| compound | symmetry | theory | result |
|---|---|---|---|
| BaBiBS4 | C2/m | r2SCAN, averaged at 300 K | mean hole mass 1.05 mₑ |
| CaCrO<sub>4</sub> | I4<sub>1</sub>/amd, #141 | DFT (r2SCAN) | theoretical least direct gap 2.60 eV |
| Na<sub>7</sub>(HPO<sub>4</sub>)<sub>2</sub>(PO<sub>4</sub>) | Pmn2<sub>1</sub>, #31 | hybrid DFT (HSE06) | theoretical least direct gap 5.56 eV |
| BiThO<sub>3</sub>(IO<sub>3</sub>) | Pbca, #61 | hybrid DFT (HSE06) | theoretical least direct gap 4.18 eV |